{"compound": "low-density non-crystalline InGaZnO4 (mass density 5.53 g/cm³)", "system": "Ga atom (bonded to 5 O; to 4 O without the defect; 2.43 Å from the defect) at interstitial H (charge -1; as a hydroxyl; nearest metals Ga at 2.4 Å, Zn at 2.5 Å, Zn at 2.5 Å, Zn at 2.9 Å and Ga at 3.1 Å)", "method": "r²SCAN", "remark": "not checked against measurements; a learned potential made the glass; it may ionize in a larger cell; metals trap two of the electrons, and in HSE06 such forms are almost never as stable as charge +1; includes a lasting rearrangement of the glass; without the cell's charged background, about 0.2 eV higher per unit of positive charge; with the core hole its sign may differ", "initial-state Ga 1s binding energy relative to the average for gallium in the defect-free film [eV]": -0.15, "initial-state Ga 1s core-level binding energy shift relative to the same atom in the defect-free structure [eV]": -0.42}